Calculated properties

Crystal; Space group; Functional; Result
Pb2STe; C2/m, no. 12; PET-OMat-S (machine-learned potential); energy relative to the C2/m order -11.88 meV/atom
Ta2Cd; Fmmm; SG4; bulk modulus 158 GPa